Simulation summary

## (Ca, Sn)-codoped w-AlN with Ca on 12.5% and Sn on 12.5% of cation sites, stress-free, one Al₃₆Ca₆Sn₆N₄₈ SQS, most favourable unconstrained ferroelectric reversal path identified in a cell of 48 f.u.
r²SCAN+rVV10 results
transition-state cell volume normalised by the number of cation sites: 23.70 Å^3
c/a ratio at the transition state: 1.596
theoretical bandgap energy (at the transition state): 1.7 eV

## layered hexagonal (held flat) ZnO with Ga on 12.5% of the cation sites and compensating vacancies on 6.25% of the cation sites, stress-free, one quasi-random Zn39Ga6O48 cell
r²SCAN+rVV10 results
crystal volume per cation-sublattice site: 22.13 Å^3
ratio of lattice constants c/a: 1.305

## Pca2₁ ZrO₂ with Sc on 3.12% and V on 3.12% of the cation sites, stress-free, one Zr₃₀ScVO₆₄ SQS, most favourable unconstrained ferroelectric reversal path identified in a cell of 32 f.u.
r²SCAN+rVV10 results
transition-state cell volume normalised by the number of cation sites: 33.94 Å^3
theoretical bandgap energy (at the transition state): 2.5 eV

## zinc blende ZnS with Ca on 4.17% of the cation sites, stress-free, one quasi-random Zn46Ca2S48 cell
r²SCAN+rVV10 results
crystal volume per cation-sublattice site: 39.46 Å^3

## antipolar o-HfO₂ (Pbca) with 6.25% Gd cation substitution compensated by 1.56% vacancies on the O sublattice, on a (111) polar-phase template at +3% epitaxial strain, in its own energetically favored orientation, one Hf₃₀Gd₂O₆₃ quasirandom configuration
r²SCAN+rVV10 results
crystal volume per cation-sublattice site: 34.63 Å^3
mean in-plane stress (tensile positive): 10.1 GPa

## (Li, Y) co-doped layered hexagonal ZnO with 4.17% Li and 4.17% Y on the cation sites, layers held flat, stress-free, Zn₄₄Li₂Y₂O₄₈ SQS supercell, one configuration
r²SCAN+rVV10 results
crystal volume per cation-sublattice site: 22.77 Å^3
ratio of lattice constants c/a: 1.304

## antipolar HfO₂ (orthorhombic, Pbca, No. 61) with site occupancies of 3.12% La (cation) and 1.56% H (anion), stress-free, Hf₃₁LaO₆₃H SQS supercell, one configuration
r²SCAN+rVV10 results
crystal volume per cation-sublattice site: 33.18 Å^3

## polar Pca2₁ phase of Hf₀.₅Zr₀.₅O₂ with 3.12 cat.% Sr and compensating vacancies on 1.56% of O sites, (111) film with εxx = εyy = 0% in the film plane, one Zr₁₆Hf₁₅SrO₆₃ SQS supercell, homogeneous reversal via space group Pbcm, O atoms traversing the cation planes
r²SCAN+rVV10 results
transition-state cell volume normalised by the number of cation sites: 33.19 Å^3
theoretical bandgap energy (at the transition state): 3.9 eV

## polar Pca2₁ phase of HfO₂ with 6.25 cat.% Lu and compensating vacancies on 1.56% of O sites, (111)-oriented film at +2% epitaxial strain, biaxial, one Hf₃₀Lu₂O₆₃ special quasirandom structure, uniform switching through the t-phase
r²SCAN+rVV10 results
transition-state cell volume normalised by the number of cation sites: 33.82 Å^3
theoretical bandgap energy (at the transition state): 4.2 eV

## Hf₀.₅Zr₀.₅O₂, tetragonal, S.G. P42/nmc, cation sites 3.12% Mg and 6.25% Ta, stress-free, Zr₁₅Hf₁₄Ta₂MgO₆₄ SQS supercell, one configuration
r²SCAN+rVV10 results
remark: the tetragonal cell is distorted, and is tetragonal only on average
crystal volume per cation-sublattice site: 33.29 Å^3

## antipolar o-ZrO₂ (Pbca) with 6.25% K cation substitution compensated by 4.69% vacancies on the O sublattice, stress-free, Zr₃₀K₂O₆₁ SQS supercell, one configuration
r²SCAN+rVV10 results
crystal volume per cation-sublattice site: 34.11 Å^3

## antipolar orthorhombic (Pbca) HfO2 with In on 6.25% of the cation sites and compensating vacancies on 1.56% of the O sites, clamped to the polar phase's (111) plane at 0% biaxial strain, in its own lowest orientation, one quasi-random Hf30In2O63 cell
r²SCAN+rVV10 results
crystal volume per cation-sublattice site: 33.07 Å^3
mean in-plane stress (tensile positive): 0.3 GPa

## zinc blende GaN with Mg on 4.17% of the cation sites and Sn on 4.17% of the cation sites, stress-free, one quasi-random Ga44Mg2Sn2N48 cell
r²SCAN+rVV10 results
crystal volume per cation-sublattice site: 23.02 Å^3

## polar orthorhombic (Pca21) HfO2 with Y on 3.12% of the cation sites and P on 3.12% of the cation sites, stress-free, one quasi-random Hf30YPO64 cell, lowest unconstrained path found for polarization reversal in 32 formula units
r²SCAN+rVV10 results
transition-state cell volume normalised by the number of cation sites: 33.29 Å^3
theoretical bandgap energy (at the transition state): 4.4 eV

## wurtzite AlN with Zn on 8.33% of the cation sites and Hf on 8.33% of the cation sites, (0001) film at +2% biaxial strain, one quasi-random Al40Zn4Hf4N48 cell, lowest unconstrained path found for polarization reversal in 48 formula units
r²SCAN+rVV10 results
transition-state cell volume normalised by the number of cation sites: 22.25 Å^3
c/a ratio at the transition state: 1.533
theoretical bandgap energy (at the transition state): 2.8 eV

## polar o-phase (Pca21) Hf₀.₅Zr₀.₅O₂ containing uncompensated O vacancies at a site concentration of 3.12%, (111)-oriented film at +2% epitaxial strain, biaxial, one Hf₁₆Zr₁₆O₆₂ special quasirandom structure, uniform switching through the t-phase
r²SCAN+rVV10 results
remark: the tetragonal structure is distorted
transition-state cell volume normalised by the number of cation sites: 33.98 Å^3
theoretical bandgap energy (at the transition state): 1.3 eV

## polar orthorhombic (Pca21) Hf0.5Zr0.5O2 with Ge on 6.25% of the cation sites and Ti on 6.25% of the cation sites, stress-free, one quasi-random Hf14Zr14Ge2Ti2O64 cell, uniform polarization reversal with the polar and spacer layers swapping roles
r²SCAN+rVV10 results
remark: another path to the same state is lower
transition-state cell volume normalised by the number of cation sites: 34.72 Å^3
theoretical bandgap energy (at the transition state): 3.8 eV

## (Ca, Sn)-codoped w-GaN with Ca on 25% and Sn on 25% of cation sites, cell relaxed to zero stress, single Ga₂₄Ca₁₂Sn₁₂N₄₈ SQS, all units switched together via the layered hexagonal phase
r²SCAN+rVV10 results
transition-state cell volume normalised by the number of cation sites: 26.25 Å^3
c/a ratio at the transition state: 1.314
theoretical bandgap energy (at the transition state): 0.3 eV

## layered hexagonal BeO, held flat, variable-cell relaxation to zero stress
r²SCAN+rVV10 results
crystal volume per cation-sublattice site: 16.20 Å^3
ratio of lattice constants c/a: 1.935